Simulation summary

Al at the Σ5 (210)[001] symmetric tilt grain boundary in bcc Mo, one solute atom per 0.89 nm² by RPBE (remark: the same calculation in r2SCAN missed its lab check) => segregation energy from a substitutional site in bulk Mo (negative if bound) (most stable site) -0.25 eV